Simulation summary

compound	symmetry	case	theory	remark	d_NN(H–La) at q = -1 [Å]	H dopant offset from the lattice site at q = -1 [Å]
hexagonal La2O3	P-3m1	H on O's site, on the 1a site with 6 La + 6 O neighbours at a mean 2.94 Å	DD-RSH-CAM	this charge state isn't settled	2.80	0.00